Simulation summary

AuIrO2 [P63/mmc]
functional: LDA
cell volume per atom: 13 Å3/atom

rhombohedral NbTaBa$_{3}$O$_{8}$ [R3m]
functional: HSE06
computed band gap: 6.1 eV

RbNa2SbO4 [I-42m], +1% biaxial strain in the (001) plane
functional: HISS
computed smallest direct gap: 5.334 eV

rhombohedral ordered InAs$_{0.8}$Sb$_{0.2}$ [R3m], at 0.5 gigapascals
functional: PBEsol
remark: without LO-TO splitting
highest Γ-point phonon frequency: 219 1/cm

2H-WSe$_{2}$, -1% [0001] uniaxial strain
functional: r2SCAN+D3(BJ)
average strain perpendicular to the loading direction: 0.048 %

hexagonal Al$_{6}$HfY [P-6m2]
functional: PET-OMat-S (machine-learned potential)
bulk modulus B: 84 GPa

Ag2HgGeTe4 [I-42m]
functional: PBEsol
softest optical mode frequency at q = 0 (negative if unstable): 23.07 1/cm
average κ$_{L}$ at 300 K: 1.191 W/m-K
lattice thermal conductivity perpendicular to the c axis at 300 K: 1.211 W/m-K
isotopically pure lattice thermal conductivity κ$_{pure}$ at 300 K, averaged over x, y and z: 1.199 W/m-K

cubic NbTiBa$_{2}$O$_{6}$ [Fm-3m]
functional: MACE-MPA-0 (machine-learned potential)
cell volume per atom: 14 Å3/atom

Sr3In2As4 [C2/m]
functional: r2SCAN+D3(BJ)
cell volume per atom: 30 Å3/atom

cubic RhYTe [F-43m], (111) in-plane biaxial strain of -1.6%
functional: TM
E(ε) − E(0): 6.738 meV atom⁻¹
half-trace of the in-plane stress tensor (compression negative): -3.000 GPa

TaNi5 [F-43m], +1.2% uniaxial strain along [111]
functional: PBEsol
softest optical mode frequency at q = 0 (negative if unstable): 95.70 1/cm

trigonal Nb$_{2}$SbAu$_{9}$ [P-3m1]
functional: MACE-MPA-0 (machine-learned potential)
remark: doubtful: it relaxed to a cell whose proportions differ from the given one's by over 8%; without LO-TO splitting
highest Γ-point phonon frequency: 138 1/cm

K4AuCl3 [Pm-3m]
functional: HSE06
computed band gap: 4.3 eV

trigonal Ti$_{2}$N [P-3m1], in the unit cell of Hf$_{2}$N
functional: r2SCAN
remark: doubtful: a control may not isolate what it is meant to, or may not be quite as described
c-axis resistivity–mean free path product: 12.93 10⁻¹⁶ Ω m²

Cl6 Ge1 Rb1 Sc1 [P312, no. 149], (10-10) biaxial strain, ε = -2.25%
functional: DSH
computed smallest direct gap: 6.283 eV

YVO4 [P4/nbm]
functional: PET-OMat-S (machine-learned potential)
E − E(I41/amd): 87.65 meV atom⁻¹

Y2Fe4Si3Ge [Amm2], +2.4% biaxial strain in the (001) plane
functional: r2SCAN
lattice parameter along the a axis: 5.746 Å
lattice constant b: 5.743 Å
c: 9.351 Å
crystallographic density D$_{x}$: 6.007 g/cm3
mean nearest-neighbor separation: 2.431 Å
d$_{min}$(Si–first shell): 2.258 Å

tetragonal AlTiN$_{2}$ [I4$_{1}$/amd]
functional: r2SCAN
crystallographic density D$_{x}$: 4.761 g/cm3
mean nearest-neighbor separation: 2.005 Å
lattice parameter along the a axis: 4.154 Å
c: 8.318 Å
mean Ti-site bond distance (CN = 6): 2.113 Å

orthorhombic LuHfB$_{4}$ [Pmmm]
functional: r2SCAN
bulk modulus B: 220 GPa

tetragonal Ga$_{2}$GeTe [I-42d], +3% (001) biaxial strain, out-of-plane dimension fixed
functional: PBEsol
remark: without LO-TO splitting
highest Γ-point phonon frequency: 265 1/cm

ZrPbO4 [I41/a]
functional: PBEsol
θ$_{D}$ from the mean sound velocity: 316.6 K

tetragonal CuBiSeO [P4/nmm]
functional: HSE06
computed smallest direct gap: 1.417 eV

orthorhombic CuNiLa$_{2}$ [Amm2]
functional: MACE-MPA-0 (machine-learned potential)
cell volume per atom: 24 Å3/atom

rhombohedral MoNbVP$_{3}$ [R3], (0001) in-plane biaxial strain of +1.6%
functional: HSE06
softest optical mode frequency at q = 0 (negative if unstable): 204.7 1/cm

trigonal CoLaPoO$_{6}$ [P312], +4.5% (0001) biaxial strain, out-of-plane dimension fixed
functional: r2SCAN
computed band gap: 0.9 eV

cubic W [Pm-3n], +1% [110] uniaxial strain
functional: r2SCAN
remark: without LO-TO splitting
highest Γ-point phonon frequency: 249 1/cm

trigonal SbAs$_{5}$P$_{6}$ [P31m]
functional: r2SCAN+D4
DOS within ~0.4 eV of E$_{F}$: 0.109 states/eV per atom
ΔH$_{mix}$ relative to AsP (P-3m1) and SbP (P-3m1): 7.071 meV atom⁻¹

tetragonal Au$_{2}$BaSi$_{2}$ [I4/mmm]
functional: vdW-DF2
bulk modulus B: 58 GPa

tetragonal CuLa$_{3}$ [P4/mmm]
functional: PBEsol
formation enthalpy: 0.0 eV/atom

ZnSe, -1.5% [111] uniaxial strain
functional: HSE06
computed band gap: 2.4 eV
measured: unstrained ZnSe (cubic, F-43m): band gap = 2.8 eV

rhombohedral SnBiSbTe$_{4}$ [R3m]
functional: r2SCAN+rVV10
electron band mass: 0.17 m0

SrCdO2 [R-3m]
functional: vdW-DF-cx
formation enthalpy: -2.2 eV/atom